aminated monoclinic HfO2(001), with 3.8 bridging NH2 and 3.8 bridging OH per nm², MoO2Cl2 adsorbed on a full inhibitor layer of aniline (bound by aniline + NH2* → C6H6N* + NH3; 3.8 per nm²), less one molecule per cell,, 1.06 nm² cell; transition-state theory on rev-vdW-DF2//r2SCAN+rVV10 (remark: not checked against measurements; the slab has a lower form; with estimated vibrations); Arrhenius activation energy of molecular desorption (400 °C): 1.12 eV; log10 of the rate constant of molecular desorption in s⁻¹ (250 °C): 7.8; log10 of the rate constant of molecular desorption in s⁻¹ (400 °C): 10.2; log10 of the rate constant of molecular desorption in s⁻¹ (550 °C): 11.7
clean copper (111) surface, reaction HfCl4 → HfCl3* + Cl* at a full inhibitor layer of butyltrihydroxysilane (bound by Si(nBu)(OH)3 → SiC4H11O3* + ½ H2; 5.4 per nm²), at a gas pressure of 10 Pa, in a 1.48 nm² simulation cell; transition-state theory on rev-vdW-DF2//r2SCAN+rVV10 (remark: not checked against measurements; from a constrained structure, not a true saddle; includes a rearrangement of the surface; the reference layer relaxed to a lower form; the top may be a constrained point on the way into the layer; with estimated vibrations); Arrhenius activation energy of the reaction from the adsorbed state (250 °C): 1.81 eV; log10 of the rate constant of the reaction from the adsorbed state in s⁻¹ (250 °C): -4.3; log10 of the forward rate per site in s⁻¹, ignoring the reverse reaction (250 °C): -15.6
clean (100) surface of TiN, reaction [C2H4S2]H* + MoO2Cl2 → [C2H4S2]MoO2Cl* + HCl at a full inhibitor layer of 1,2-ethanedithiol (bound by ethanedithiol → C2H5S2* + ½ H2; 3.4 per nm²), lateral cell area: 1.78 nm²; optB88-vdW//r2SCAN+rVV10 (remark: not checked against measurements; the reference layer relaxed to a lower form); reaction energy (from the separated reactants to the separated products): -0.30 eV
W(110) + (2×1)-O(3-fold hollow) at θ = 1/2, reaction Ru(tmm)(CO)3 → Ru(CO)3* + tmm* (Ru(tmm)(CO)3 = tricarbonyl(trimethylenemethane)ruthenium), at a gas pressure of 10 Pa, in a 1.13 nm² simulation cell; transition-state theory on rev-vdW-DF2//r2SCAN+rVV10 (remark: this method missed its lab check on sticking probabilities; a bond of the adsorbed molecule is much longer than in the gas; a lower, reacted state exists; a structure isn't fully relaxed; the saddle covers only part of the step; the saddle may be that of another motion; with estimated vibrations); log10 of the rate constant of the reaction from the adsorbed state in s⁻¹ (250 °C): 3.1
non-crystalline Al2O3 with 7.2 surface OH groups per square nanometer, MoO2Br2 adsorbed on a full inhibitor layer of acetic acid (bound by AcOH + OH* → C2H3O2* + H2O; 5.4 per nm²), less one molecule per cell,, lateral cell area: 1.11 nm²; r2SCAN+rVV10 (remark: not checked against measurements; one patch of a glass that a learned potential made; the reference layer relaxed to a lower form; the slab has a lower form); molecular adsorption energy (negative if bound): -1.15 eV
clean ruthenium (0001) surface, reaction HfCp2Me2 → Hf(C5H5)Me2* + C5H5* (HfCp2Me2 = bis(cyclopentadienyl)dimethylhafnium) at a full inhibitor layer of bis(dimethylamino)dimethylsilane (bound by SiMe2(NMe2)2 → SiC6H17N2* + ½ H2; 1.9 per nm²), less one molecule per cell,, at a gas pressure of 10 Pa, in a 1.57 nm² simulation cell; transition-state theory on rev-vdW-DF2//r2SCAN+rVV10 (remark: not checked against measurements; a product has no bond to the surface, and might desorb; an unconfirmed saddle; the product can fall back, so it assumes a further step that takes 1 s; with estimated vibrations); log10 of the net rate per site in s⁻¹, ignoring competing reactions (150 °C): -12.4; log10 of the net rate per site in s⁻¹, ignoring competing reactions (250 °C): -12.0; log10 of the net rate per site in s⁻¹, ignoring competing reactions (350 °C): -12.4
clean molybdenum (110) surface, reaction [C4H9S]* + Ta(NtBu)(NMe2)3 → NMe2* + [C4H9S]Ta(NtBu)(NMe2)2 (Ta(NtBu)(NMe2)3 = (tert-butylimido)tris(dimethylamido)tantalum) at a full inhibitor layer of butanethiol (bound by BuSH → C4H9S* + ½ H2; 5.9 per nm²), lateral cell area: 1.54 nm²; optB88-vdW//r2SCAN+rVV10 (remark: not checked against measurements; a surface atom is drawn up, over an unknown barrier; an inhibitor lifts off the surface, over an unknown barrier; from a constrained structure, not a true saddle); transition-state energy (relative to the separated reactants): 7.79 eV; activation barrier (from the adsorbed state): 8.64 eV
disordered RuO2 layer on Ru(0001), with 3.8 OH per nm² (a model of ruthenium's native oxide), reaction C4H12NOSi* + H* → C4H13NOSi at a full inhibitor layer of bis(dimethylamino)dimethylsilane (bound by SiMe2(NMe2)2 + H* → SiC4H12N* + C2H7N; 1.9 per nm²), lateral cell area: 1.57 nm²; r2SCAN+rVV10 (remark: one patch of a glass that a learned potential made); Bader charge of the reacting H atom at the transition state: 0.66 e